LaTiSnO6 in I-4 by SCAN (remark: doubtful: it includes the strain energy of another functional's geometry) -> mixing enthalpy with respect to I-42m LaTi2O6 and I-42m LaSn2O6 6.331 meV atom⁻¹